C₁₄H₁₆N₂Te₆ (P1̄), at 4 GPa by r²SCAN+D3(BJ) -> volume per atom 11 Å3/atom
RuZrTaN₂ (R3m) by PET-OMat-S (machine-learned potential) -> elastic modulus C44 88.41 GPa, Poisson's ratio (Voigt–Reuss–Hill average) 0.348, polycrystalline longitudinal elastic wave velocity v_l 5.890 km/s, speed of sound (shear waves, polycrystal) 2.841 km/s, Θ_D (elastic) 409.8 K
C24H20Si (P-421c), +1% biaxial strain in the (110) plane by r²SCAN+D3(BJ)-ATM -> electron effective mass 1.94 m₀
AgInS₂ (R3̄m), at 8 GPa by PBEsol -> density of states within about 0.2 eV of the Fermi energy 0.193 states/eV per atom, Fermi-surface average of v_F 3.838 10⁵ m/s
C₂₁H₁₂OTe₂ (P2/c) by HSE06+D3(BJ) (remark: doubtful: the cells may differ in a second way, such as a distortion that only some of them made, so their differences needn't come from the stated change) -> computed E_g 1.4 eV
Ta₃Nb₂CrC₆ (P3m1), -4.5% uniaxial strain along [1-100] by PBEsol+DMFT -> largest long-lived d-shell local moment in the paramagnetic state 1.172 μB, largest instantaneous d-electron local moment 2.166 μB, quasiparticle mass enhancement 2.059
FeIr₃ (Pm3̄m) by PBEsol (remark: not the ground state; doubtful) -> incompressibility 369 GPa
CBr₄ phase II, at 4 GPa by r²SCAN+D3(BJ) (remark: without LO-TO splitting) -> highest Γ-point phonon frequency 667 cm-1
Zr₂CrWN₄ (C2/m) by PBEsol+DMFT -> largest long-lived d-shell local moment in the paramagnetic state 2.709 μB, largest instantaneous d-electron local moment 2.954 μB
La4ZnCdAs8 (I-42m), +1.5% uniaxial strain along [100] by PET-OMat-S (machine-learned potential) -> strain energy 1.804 meV/atom, uniaxial stress σ (positive in tension) 1.520 GPa
Zr3PtPdNiGa3 (P-62m) by MACE-MPA-0 (machine-learned potential) -> elastic modulus C44 68.51 GPa, Poisson's ratio (Voigt–Reuss–Hill average) 0.345, polycrystalline longitudinal elastic wave velocity v_l 4.679 km/s, speed of sound (shear waves, polycrystal) 2.276 km/s, Θ_D (elastic) 295.0 K
MgCo2BiO6 (R3), at 8 GPa by r2SCAN -> volumetric strain -3.946 %